First-principles data

At the PET-OMat-S (machine-learned potential) level, LaPtAs (P-6m2) shows an energy of formation of -1.31 eV per atom.

At the HSE06 level, FePt₃Ga (No. 15) (remark: doubtful: it includes the strain energy of another functional's geometry) shows an energy of formation of -0.62 eV per atom.